Task: estimate the r2SCAN+rVV10 result for a Cl atom (bonded to W, and to Al of the surface; Cl-W 2.73 Å, Cl-surface Al 2.26 Å; one of 2 alike) of intact adsorbed WCl6 on bare NiAl (110) substrate (coverage 1.08 per nm²) (remark: partly dissociated, with a bond stretched by over 18%; may be in another magnetic state; at best metastable, as a reacted form is lower).
Answer: height above the adsorbate-free surface's top heavy atom 2.3 Å

Task: estimate the r2SCAN+rVV10 result for a Mo atom (bonded to 2 O and 2 Cl, and to 2 O of the surface) of intact adsorbed MoO2Cl2 on amorphous Ta2O5 with 4.7 OH per nm² (coverage 0.79 per nm²) (remark: one small patch, and a learned potential made the glass; the surface is metastable, as it has a lower form).
Answer: height above the adsorbate-free surface's top heavy atom -0.7 Å

Task: estimate the r2SCAN+rVV10 result for an F atom (in F4W; bonded to W, and to Zr of the surface; F-W 2.18 Å, F-surface Zr 2.10 Å) of the adsorbed product of the step WF5* → WF4* + F* (earlier: WF6 dissociates at its bond to F) on clean monoclinic ZrO2(-111) surface (coverage 0.75 per nm²) (remark: the product may have lower forms).
Answer: height above the adsorbate-free surface's top heavy atom 1.0 Å

Q: What does r2SCAN+rVV10 give for an F atom (in F4Ta; bonded to Ta, and to Hf of the surface; F-Ta 2.00 Å, F-surface Hf 2.20 Å) of reacted TaF5 (split into F4Ta (on Hf and O) and F (on Hf)) on clean monoclinic HfO2(-111) surface (coverage 0.76 per nm²) (remark: other products may be lower)?
A: The height above the adsorbate-free surface's top heavy atom is 1.1 Å.